Calculated properties

r²SCAN+rVV10 predicts that wurtzite-structure GaN with 33.3% of its cation sites occupied by Gd ((0001) film, +1% biaxial strain, one Ga32Gd16N48 SQS) has a mean in-plane stress (positive if tensile) of 2.3 GPa.